compound & space group & case & functional & remark & result \\
\hline
water-induced Hf–O bond scission in aqueous Hf(OH)$_3$-OHf(OH)$_3$ (a molecular model of HfO$_2$) & - & no added explicit water, 1 mol L⁻¹ etchant, hydrolytic cleavage path & PBE0-D3(BJ)/SMD//B3LYP-D4 & this method missed its lab check; the change with temperature is unreliable; the metal has fewer neighbors than in many solids, so may react far more easily than its film; the metal may hold too few waters; ωB97M-V's barriers on metals are below measured ones; forms with a further bridge, which can be much lower, were left out & log₁₀(k$_{TST}$/s⁻¹) per bond (pure H₂O, 80 °C) 5.9; log₁₀(k$_{TST}$/s⁻¹) per bond (pure H₂O, 160 °C) 7.2 \\
a Si dangling bond (backed by two C and one N) with Sb in place of the Si near the interface of nitrided SiO2 on 4H-SiC(11-20) & - & 0.7 Å into the 4H-SiC from interface 2 & HSE & one site in one model; shallow levels aren't counted & stable charge state across the 4H-SiC band gap 0.00 e \\
first transition state of Ge-O bond breaking in the aqueous etching of SiGe by HCl (modeled with the GeH(SiH$_3$)$_2$-OH cluster) & - & 3 further explicit waters, etchant at 1 mol/L, its parts already together, associative path; at this point: Ge-Cl forms and 2 H transfers & B3LYP-D4/C-PCM & - & r(Ge–O_leaving) 1.906 Å; absolute value of the imaginary frequency 430 cm⁻¹; length of the forming Ge–Cl bond 3.021 Å; bond angle between the attacking and departing groups 171 degrees \\
In-Ga-Zn oxide (amorphous, 10:1:1 metal atomic ratio) & - & H atom (neighbours Ga at 1.56 Å (which has 3 O); nearest O at 2.81 and 2.85 Å) at an O vacancy holding one H (charge 0; as H on metal; the missing O was bonded to 2 In and 1 Ga; nearest metals In at 2.1 Å, Ga at 2.2 Å, In at 2.4 Å, Zn at 3.8 Å and In at 3.9 Å) & r²SCAN & a learned potential made the glass; it may ionize in a larger cell; this form is never the stable one in HSE06 & s-channel spin population in the atom's projector augmented-wave sphere 0.014 electrons \\
bare rhodium (111) substrate & - & band of the Mo-Cl stretch of Cl bonded to Mo (one mode per cell) at the reacting site after the step MoO2Cl2 → MoO2Cl* + Cl*, computational cell 1.0 nm² in area & r²SCAN+rVV10 & not checked against measurements; the product may have lower forms & IR intensity per cell from the dynamic dipole normal to the surface 41 km/mol \\
Si(SiH$_3$)$_2$F-H cluster (silicon model) with its Si-H bond oxidized by H$_2$O$_2$ and NH$_3$ in aqueous solution & - & microsolvated by 3 additional waters, 1 M etchant with its components preassociated, oxidation via a stepwise route & LC-ωPBE-D3(BJ)/SMD//B3LYP-D4 & this method missed its lab check & Gibbs free energy of activation ΔG‡ at 25 °C for the greatest climb from the reactants or any previously reached minimum 87.4 kJ/mol; log10 of the pseudo-first-order Eyring rate constant per bond in s⁻¹ at 25 °C and 1 mol/L preassociated etchant -2.5 \\
sphalerite (zinc sulfide) & - & substitutional Ti on the Zn site, μ$_{tot}$(q = +1) = 1 μB, μ$_{tot}$(q = 0) = 2 μB & r²SCAN + one-dimensional multiphonon theory with HSE06 coupling & other routes probably dominate; such values missed their lab check badly, and real capture can be far faster & electron capture cross-section σ$_n$ at 300 K via direct multiphonon emission, defect charge q = +1 before capture 8.5e-22 cm² \\
In-Ga-Zn oxide (amorphous, 3:2:1 metal atomic ratio) & - & O atom (bonded to 2 In and 1 Ga; 2.67 Å from the defect) at an O vacancy with two H 2.1 and 4.1 Å away (charge +2; as one H on metal and a hydroxyl; the missing O was bonded to 1 In and 2 Ga; the metals nearest to the vacant site are Ga at 2.4 Å, In at 2.5 Å, Ga at 2.6 Å, In at 3.2 Å and In at 3.3 Å) & LAK on r²SCAN geometries & such values missed their lab check; a learned potential made the glass & electric quadrupole coupling constant C_Q of the O-17 nucleus 5.28 MHz \\
Al$_7$InN$_8$ & No. 8 & interstitial Mn atom, ordered alloy & DD-RSH-CAM & a lower state may be missing; this method missed its lab check on levels & free-to-bound emission linewidth at 300 K (electron capture in charge state +3) 0.67 eV \\
4H-SiC & P63mc & P on Si's site next to vanadium (V, which isn't a vacancy) on Si's site, in its lowest form at each charge & DD-r²SCAN & the pair may not be bound; not checked against measurements & (2+/1+) charge transition level above the VBM 0.68 eV; pressure coefficient of the (+2/+1) charge transition level with respect to the valence band edge 10 meV/GPa; d[E$_C$ − ε(+2/+1)]/dP -7 meV/GPa \\
non-crystalline Ga-Zn oxide of metal composition Ga:Zn = 1:1 & - & mean spectrum of 8 random O atoms, defect-free, melt-quenched sample 7, broadened by 1 eV, energy scale aligned to the experimental peak of ZnO & r²SCAN with a full core hole & not checked against measurements; a learned potential made the glass & σ$_{abs}$ at the only O K-edge peak 1.11 Mb \\
amorphous In-Zn oxide (In:Zn = 1:2) & - & O atom (bonded to 2 In and 2 Zn; 3.95 Å from the defect) at an O vacancy holding two H (charge 0; as two H on metals; the missing O was bonded to 2 In and 2 Zn; nearest metals In at 2.1 Å, Zn at 2.2 Å, Zn at 2.4 Å, In at 2.8 Å and Zn at 3.0 Å) & r²SCAN & such values missed their lab check; a learned potential made the glass; includes a lasting rearrangement of the glass & electric quadrupole coupling constant C_Q of the O-17 nucleus 1.38 MHz; electric field gradient asymmetry parameter 0.63 \\
amorphous Si$_3$N$_4$ functionalized with NH$_2$ (4.3/nm²) and NH (4.3/nm²) & - & etch step (*N)3Si(OH) + H2O(g) → (*N)2Si(OH)2 + *NH (H2O breaking the Si-N back bond), cleavage of the 1.77 Å bond of the Si initially coordinated by O at 1.65 Å and N at 1.74, 1.75 and 1.77 Å, cell area 1.16 nm² & transition-state theory on r²SCAN+rVV10 & this method missed its lab check on barriers; a lower path may exist; its edge-sharing tetrahedra may be unusually reactive; one patch of a glass that a learned potential made; one site of one small amorphous model; the surface is metastable, as it has a lower form & log base 10 of the number of barrier crossings per second per open site from the gas at 25 °C and 1 Torr -25.5; log base 10 of the number of barrier crossings per second per open site from the gas at 250 °C and 1 Torr -14.0; log base 10 of the number of barrier crossings per second per open site from the gas at 600 °C and 1 Torr -7.7; log₁₀[k(25 °C)/s⁻¹] for reaction from the adsorbed complex -24.9; log₁₀[k(250 °C)/s⁻¹] for reaction from the adsorbed complex -9.2; log₁₀[k(600 °C)/s⁻¹] for reaction from the adsorbed complex -0.8 \\
diamond-cubic germanium & - & defect pair of substitutional S and a monovacancy, at the measured lattice, charge +1, spin 1/2, about Cs symmetry, nucleus: Ge with 3 Ge at 2.46 to 2.48 Å, with the most spin & HSE & probably depends on the cell's size; sensitive to the k-mesh; rough, as it's sensitive to the k-mesh; the isotropic part lacks core polarization & smallest-magnitude principal value of the ⁷³Ge hyperfine tensor -162 MHz; germanium-73 hyperfine tensor eigenvalue with the middle absolute value -162 MHz; largest-magnitude principal value of the ⁷³Ge hyperfine tensor -208 MHz \\
IGZO (InGaZnO$_4$) & - & lattice O atom given an initial recoil energy, layered, Ga/Zn-ordered structure, axes b < a < c, bonded to 3 In and 1 Zn, 182-atom cell at 0 K, kicked along [0.04 1 0.49], 31° from pointing at a bonded neighbour, on a line that passes 1.1 Å from the O atom 2.6 Å ahead, one trajectory after a recoil of 20.6 eV & r²SCAN molecular dynamics & - & final N$_{vac}$(Ga) 0.00; final N$_{vac}$(In) 0.00; final N$_{vac}$(O) 1; final N$_{vac}$(Zn) 0.00; final count of defect atoms (interstitials + shifted atoms + antisites) 1; number of atoms that replaced another atom of the same element 0.00 \\
aqueous oxidation of the Si-Si bond of Si(OH)3-SiH2CH3 (a cluster model of carbon-doped silicon) by peracetic acid & - & multistep oxidation in 1 M etchant with 3 extra explicit solvent waters & ωB97M-V/C-PCM//B3LYP-D4 & this method missed its lab check & ΔG of the reactant complex vs. separated reactants (25 °C) 29.8 kJ/mol; relative Gibbs energy of TS1 (Si-O bond forming and H transfer, 25 °C, separated reactants taken as zero) 78.5 kJ/mol; relative Gibbs energy of intermediate 1 (adduct, 25 °C, separated reactants = 0) 76.1 kJ/mol; ΔG(IM2) relative to isolated reactants (adduct, T = 25 °C) 51.5 kJ/mol; TS3 ΔG relative to infinitely separated reactants, Si-O bond formation, Si-Si bond cleavage, O-O bond cleavage and H transfer, 25 °C 78.4 kJ/mol; Gibbs energy ΔG of the post-reactive complex relative to the reactants at infinite separation (25 °C) -553.5 kJ/mol \\
Ir(111)-(2×2) with 0.25 ML of O in fcc sites & - & surface Ir atom (bonded to 9 Ir, and to C of the adsorbate; 1.1 Å below the adsorbate-free surface's top heavy atom) beside intact adsorbed CoCp(CO)2, θ = 0.98 nm⁻² & PBEsol ΔSCF on r²SCAN+rVV10 geometries & its lab check passed, but had no case like this; at best metastable, as a reacted form is lower; a bond of the surface opens & Ir 4f7/2 binding energy shift relative to the substrate peak 0.12 eV \\
c-silicon & - & defect pair of substitutional N and an interstitial Ni atom, net spin moment: 0 μB for charge +1, 1 μB for charge 0, metastable defect configuration for charge 0 & HISS & this method missed its lab check & (1+/0) charge transition level above the VBM 0.51 eV; (1+/0) charge transition level below the CBM 0.91 eV \\
the second transition state in the aqueous cleavage of the Ge-Ge bond of Ge(OH)F2-GeH3 (a cluster model of germanium) by OH⁻ & - & 3 further explicit waters, etchant at 1 mol/L, associative path; at this point: Ge-Ge breaks & ωB97M-V/SMD//B3LYP-D4 & - & Wiberg bond index of the Ge–Ge bond to the leaving group 0.09; intrinsic atomic orbital partial charge on the central germanium atom 1.86 e; IAO partial charge of the leaving germanium atom -0.37 e \\
HfO$_2$:(La,Ta) in the polar Pca2₁ phase, on 6.25% and 6.25% of cation sites respectively & - & +2% biaxial strain relative to the polar phase's (001) plane, lowest-energy orientation for this phase, one Hf$_{28}$La$_2$Ta$_2$O$_{64}$ SQS cell & HSE06 on r²SCAN+rVV10 geometries & not checked against measurements & total energy difference with respect to the Pca2_1 ferroelectric film -9.4 meV per formula unit \\
bare Pt(111) slab & - & surface Pt atom (bonded to 9 Pt, and to Hf of the adsorbate; 0.1 Å above the adsorbate-free surface's top heavy atom; one of 2 alike) beside the adsorbed product of the step Hf(NMe2)4 → Hf(NMe2)3* + NMe2*, θ = 0.94 nm⁻² & PBEsol ΔSCF on r²SCAN+rVV10 geometries & its lab check passed, but had no case like this; the program warned about the relaxation's electronic state; the product may have lower forms & Pt 4f7/2 core-level binding energy relative to E$_F$ (calibrated against one experimental peak) 70.95 eV; Pt 4f7/2 binding energy shift relative to the substrate peak -0.12 eV \\
clean m-ZrO$_2$($\bar{1}$11) & - & surface Zr atom (bonded to 6 O, and to O of the adsorbate; 1.4 Å below the adsorbate-free surface's top heavy atom; one of 2 alike) beside reacted dicobalt hexacarbonyl tert-butylacetylene (rearranged), θ = 0.75 nm⁻² & r²SCAN ΔSCF on r²SCAN+rVV10 geometries & its lab check passed, but had no case like this; its calibration, in a metal, may not carry over; other products may be lower; less sure for a transition metal in a compound & E$_B$(Zr 3d5/2) (adsorbate-free surface E$_{vac}$ = 0, calibrated to one experimental line) 186.81 eV \\
gaseous InH3(NCMe) & - & name: (acetonitrile)trihydridoindium & binary-encounter-Bethe (BEB) theory on G0W0 levels//ωB97X-D3(BJ) & this method missed its lab check & peak value of the total electron ionisation cross-section Q$_{ion}$ 12.2 Å² \\
gaseous C8H20O2Si (SMILES CC(C)(C)[Si](O)(O)C(C)(C)C) & - & from the crystal with space group C2/c, Z = 8 per primitive cell & rev-vdW-DF2 & - & dipole moment 0.48 D; average length of the Si–O bonds 1.670 Å; average length of the Si–C bonds 1.902 Å \\